Simulation summary

formula & case & functional & hole eff. mass (directional harmonic avg.) [m₀] & elastic strain energy [meV atom⁻¹] & mean in-plane normal stress in the tension-positive convention [GPa] \\
\hline
rhombohedral aluminum carbide & under biaxial strain of +0.8% in the (0001) plane & PW91 & 0.712 & 1.886 & 3.236 \\